Simulation summary

ordered Mg<sub>0.2</sub>Cd<sub>0.8</sub>Se, slab cut parallel to the (010) plane, ~9 Å slab cut parallel to {110} of the cubic parent structure, with S occupying the outermost Se sites
functional: hybrid DFT (HSE06)
calculated E<sub>g</sub> (direct): 2.611 eV

V4Mo3 (R-3m)
functional: DFT (PBEsol)
formation enthalpy: -0.12 eV per atom

RhNi<sub>2</sub>Zn<sub>3</sub> (P4/mmm, No. 123)
functional: DFT (PBEsol)
mean atomic volume: 12.0 Å^3/atom

MnRuP<sub>4</sub> (P2/m, No. 10)
functional: DFT (r2SCAN)
lattice parameter along the a axis: 5.072 Å
length of lattice vector b: 2.828 Å
cell length c: 5.849 Å
mass per unit volume: 5.540 g/cc
average nearest-neighbor distance: 2.273 Å
lattice parameter β (conventional cell): 90.46 degrees